Computed values

Compound	Space group	System	Theory	Result
wurtzite InN	#186	Sb substitutional on In (Sb_{In})	DFT-r2SCAN	nearest-neighbour Sb–N distance, charge state +2 2.03 angstrom; Sb displacement from the ideal lattice site, charge state +2 0.01 angstrom
Ta3N5	Cmcm	Sb on Ta's site, on the 8f site with 6 N neighbours at a mean 2.09 Å	DFT-r2SCAN	nearest-neighbour Sb–N distance, charge state 0 2.00 angstrom; Sb displacement from the ideal lattice site, charge state 0 0.05 angstrom